* rock-salt ZrN, neutral missing Zr atom, N-rich limit, 32-atom supercell: PBEsol (remark: doubtful) formation energy -0.30 eV
* CoCu$_2$, (001)-cut slab, roughly 11 angstroms thick: PBEsol magnetic moment per atom 0.56 μ_B/atom
* Hf$_3$Se$_5$S (space group P31m, no. 157): revPBE (remark: doubtful: it includes the strain energy of another functional's geometry) ΔH$_f$ -1.30 eV/atom
* Au$_2$P$_3$ (space group C2/m, no. 12), Cu at the Au position (2-fold site), 1 of 12 replaced: PBE energy of substitution 0.20 eV